Simulation summary

| Crystal | Space group | System | Theory | Debye temperature Θ_D from the average sound velocity [K] |
|---|---|---|---|---|
| HgKRbSb | P-3m1 | - | PET-OMAD-S (machine-learned potential) | 115.1 |
| Bi2Ba5OS | P4/mmm | - | PBEsol | 189.7 |
| AuCaO2 | Cmmm | using the SrAuO2 cell parameters | PBEsol | 283.1 |
| In2ZnSe4 | P-42m | - | PBEsol | 214.6 |
| Al3GaP3As | R3m | using the GaAl3P3Sb cell parameters | r2SCAN | 474.1 |
| InCuSbTe4 | Imma | - | PBEsol | 136.1 |
| PdK2F3Br | Amm2 | - | PBEsol | 202.3 |
| ScIrCoSi | F-43m | - | r2SCAN | 391.9 |
| TiTa2O6 | Cm | - | MACE-MPA-0 (machine-learned potential) | 453.0 |
| AlMg2 | C2/c | - | r2SCAN | 332.4 |
| SnCdBeO4 | I-4 | - | PBEsol | 352.1 |
| Cu2SrS2 | I4/mmm | - | PBEsol+D3 | 323.8 |
| CoRh2Nb | Ama2 | - | r2SCAN | 481.2 |
| AlCsS2 | C2/c | using the CsAlSe2 cell parameters | HSE06 | 136.3 |
| Ag2AuIn | P4/mmm | on the lattice of Ni2AuIn | r2SCAN | 253.7 |
| Mg3HgSe4 | Pmm2 | on the lattice of Cd3HgSe4 | PBEsol | 209.7 |
| Pt2NiAg3 | C2/m | - | PBEsol | 275.9 |
| AlNa2F5 | Immm | using the Ag2AlF5 cell parameters | PBEsol | 433.7 |
| Sn2Ba4SO7 | C2/m | - | PBEsol | 319.8 |
| ScRb2SbS4 | P2/m | - | PBEsol | 308.0 |
| TiNiPb | Cmcm | - | PET-OMat-S (machine-learned potential) | 262.0 |
| HfLi2K2S4 | C2/m | using the K2Li2HfSe4 cell parameters | PBEsol | 250.2 |
| BiCdPb3 | P21/m | - | HSE06 | 92.55 |
| PbSnPt10 | Pmmm | - | r2SCAN | 203.2 |
| SrLa2S2F4 | I4/mmm | - | r2SCAN | 384.1 |
| Mg2LiAlSe4 | I-42m | - | PBEsol | 248.6 |
| NbAu3S3Se | R3m | - | PBEsol | 196.2 |
| NiTiSi3 | Cmmm | - | PBEsol | 578.8 |
| MnV11 | Immm | - | PBEsol | 358.2 |
| InAsS3Se | P1 | - | HSE06 | 183.1 |
| Cd4Al2Sr3 | C2/m | - | r2SCAN | 232.9 |
| CoIrScGe | F-43m | - | PBEsol | 330.0 |